Within PET-OMat-S+D3(BJ) (machine-learned potential), monoclinic Ga8TeSSe6 in Cm is found to have a formation energy per atom of -0.53 eV/atom.
Within HSE06@PBE, CdLi$_{4}$P$_{2}$(11$\bar{2}$0) surface in No. 166 (8.7 Å slab) is found to have a theoretical minimum vertical band gap of 1.635 eV.
Within PET-OMat-S (machine-learned potential), H$_{i}^{×}$ in rock-salt TiN (N-rich environment, 32 atoms per supercell) is found to have a formation enthalpy of 2.21 eV.
CaSrK$_{5}$P$_{3}$ in No. 119 was studied in DFT-PBEsol, where its average electron effective mass equals 0.19 m₀.
α-AlLiO$_{2}$(11$\bar{2}$0) surface in No. 166 (7.1 Å slab) was studied in HSE06@PBE, where its theoretical minimum vertical band gap equals 4.924 eV.
ZnMgSSe(11$\bar{2}$0) surface in No. 156 (6.1 Å slab) was studied in PBEsol+D3(BJ) (remark: doubtful: it includes the strain energy of another functional's geometry), where its surface formation energy equals 0.78 J/m2.
Within LAK, YGa2AlN4 in P2/m is found to have an average electron effective mass of 0.19 m₀.
A neutral Cd interstitial in ScCd3 in P63/mmc (24-atom cell, Cd-rich) was studied in MACE-MPA-0 (machine-learned potential), where its formation enthalpy equals 1.96 eV.
The (100) surface of NbTa in Cmmm (8.2 Å film) was studied in DFT-PBE, where its E$_{vac}$ − E$_{F}$ equals 3.63 eV.
PtPdS$_{2}$(100) surface in No. 10 (9.2 Å slab) was studied in HSEsol, where its theoretical minimum vertical band gap equals 1.216 eV.
Within DFT-PBE, ZnAl2O4 spinel in Fd-3m is found to have a formation energy per atom of -2.63 eV/atom. In the lab, it shows a formation enthalpy of -2071 kJ/mol (298 K).
Within PBE+D3(BJ), Sb$_{S}$ (site 1 of 3) in MoWS$_{3}$Te in No. 187 (1 in every 18 substituted) (remark: doubtful) is found to have a net spin magnetisation per cell of 0.464 μ_B and a largest local spin magnetic moment μ$_{spin}$ of 0.062 μ_B.
Y2TaNbO8 in C222 was studied in DFT-PBE (remark: doubtful: it includes the strain energy of another functional's geometry), where its YNbO$_{4}$–YTaO$_{4}$ mixing energy (I$\bar{4}$m2 endmembers as reference) equals 0.301 meV/atom.
Within DFT-PBEsol, L21 InCu$_{2}$Sc(110) surface (9.1 Å slab) (remark: doubtful: it includes the strain energy of another functional's geometry) is found to have a surface formation energy of 1.51 J/m2.
Ag$_{4}$GeCS$_{6}$(010) surface in No. 8 (17.7 Å slab) was studied in DFT-HSE06, where its theoretical minimum vertical band gap equals 1.661 eV.
B$_{i}^{×}$ in MoWN$_{2}$ in No. 156 (relative to the pure elements, supercell of 36 atoms) was studied in DFT-r2SCAN (remark: doubtful: it includes the strain energy of another functional's geometry), where its formation enthalpy equals -0.20 eV.
TaS(11$\bar{2}$0) surface in No. 187 (6.5 Å slab) was studied in DFT-PBE, where its average nearest-neighbour interatomic distance equals 2.462 Å, its extent of the slab's atomic coordinates along the surface normal equals 5.276 Å and its smallest interatomic separation equals 2.409 Å.
Within mBJ, In$_{Si}$ (site 2 of 2) in Si$_{5}$GeN$_{8}$ in No. 82 (doped with 20% indium) is found to have a net spin magnetisation per cell of 1 μ_B and a largest local spin magnetic moment μ$_{spin}$ of 0.151 μ_B.
In$_{6}$PN$_{5}$(10$\bar{1}$0) surface in No. 157 (16.4 Å slab) was studied in DFT-HSE06, where its theoretical electronic band gap equals 1.01 eV.
Se$_{Sb}$ in CaLiSb in No. 129 (biaxially strained by +1% in the ordered crystal's own (001) plane, 1 out of 8) was studied in PET-OMat-S+D3(BJ) (machine-learned potential), where its energy of substitution equals -0.68 eV.
RuNi(11$\bar{2}$0) surface in No. 166 (7.9 Å slab) was studied in DFT-PBE, where its surface formation energy equals 2.51 J/m2.
LaSc4AlN6 in C2/m was studied in DFT-r2SCAN, where its atomic volume equals 12.2 A^3/atom.
Cd4TeSe2S in P-42m was studied in DFT-r2SCAN, where its reciprocal of the direction-averaged inverse hole effective mass equals 0.248 m₀ and its maximum zone-centre phonon frequency ω$_{max}$ of the modelled cell equals 246.6 cm-1.
F$_{i}^{×}$ in Al$_{2}$GaP$_{2}$As in No. 156 (periodic cell with 24 atoms) was studied in DFT-PBEsol, where its maximum atomic displacement in the host lattice equals 0.339 Å.